Computed values

[r²SCAN + T-matrix and Boltzmann transport] zinc-blende InP (F-43m), interstitial O, neutral, 1e20 defects/cm³, 300 K, relaxation-time approximation (remark: this method missed its lab check; rough, as an atom is too loosely held to be harmonic): phonon frequency (below which 50% of the heat is carried) = 1.3 THz, phonon mean free path (below which 50% of the heat is carried) = 190 nm
[PBE0-D3(BJ)//ωB97X-D3(BJ)] Co(CO)⁻ formation by electron attachment to gas-phase CoCl(CO) with loss of a neutral chlorine atom (remark: not checked against measurements): thermochemical threshold energy at 0 K = 3.93 eV
[r²SCAN on r²SCAN+rVV10 geometries] bare monoclinic ZrO2(-111), C atom (bonded to 3 H and N; one of 5 alike) of intact adsorbed HfCp(NMe2)3, coverage 0.75 per nm²: Bader charge of C (ground state) = 0.32 e, Bader charge of C (with the core hole, counting its charge) = -0.78 e, adsorbate's gain of Bader electrons with the core hole (which overstates the charge transfer) = 0.16, range of the initial-state C 1s shifts over the like atoms (highest less lowest) = 0.54 eV
[harmonic transition-state theory on rev-vdW-DF2] RhCl(PF3)2(a) + AlH2(a) → Rh(PF3)2(a) + AlH2Cl(a) on a Rh(111) surface (remark: this method missed its lab check on barriers; a bond is so stretched that an adsorbate may be little more than its pieces): log10 of the forward rate constant in s⁻¹ (200 °C, per site at unit coverages) = 11.0, log10 of the forward rate constant in s⁻¹ (300 °C, per site at unit coverages) = 11.3, log10 of the forward rate constant in s⁻¹ (400 °C, per site at unit coverages) = 11.5, log10 of the backward rate constant in s⁻¹ (300 °C, per site at unit coverages) = 4.6
[optB88-vdW//r²SCAN+rVV10] amorphous Si3N4 with 4.3 NH2 and 4.3 NH per nm², PCl3 adsorbed, 1.16 nm² cell (remark: not checked against measurements; one patch of a glass that a learned potential made; the adsorbed molecule has a nearly broken bond; the slab has a lower form): molecular adsorption energy (negative if bound) = -1.00 eV
[HSE06 on r²SCAN geometries] AlTi2N (P63/mmc, #194), Al vacancy migration, native-atom diffusion, not impurity diffusion (remark: not checked against measurements; a hybrid on so coarse a k-mesh is unreliable in a metal; activation energies built on it missed their lab check): migration barrier (within the (001) plane) = 0.73 eV
[PBE0-D3(BJ)//ωB97X-D3(BJ)] gas-phase dissociative ionization e⁻ + Ru(EtCp)Et(CO) → RuEt(CO)⁺ (rearranged) + EtCp + 2 e⁻ (remark: not checked against measurements; a ground state's spin is unsure): thermochemical threshold energy at 0 K = 11.04 eV
[r2SCAN meta-GGA] ZnO (P63mc), threading mixed (a+c) dislocation, Burgers vector 1/3⟨11-23⟩, line along [0001], glide plane (1-100), core structure: 5/7 ring, dipole array with cores 18 Å apart (remark: not checked against measurements): smallest bond angle (at the core) = 82 degrees, largest bond angle (at the core) = 139 degrees, lowest change in an atom's Voronoi volume from the bulk (at the core) = -9.9 %, highest change in an atom's Voronoi volume from the bulk (at the core) = 7.9 %